fcc gold, (001)-oriented surface, 6.2 Å film by rSCAN → electronic density of states near the Fermi level (within about 0.2 eV) 0.282 states/eV per atom
rutile-type ZrO2 in P42/mnm, (100) surface, 4.9 Å film by GGA-PBEsol → conduction band minimum below the vacuum level 3.19 eV [experiment: ZrO2 (phase not stated): electron affinity 2.4 eV]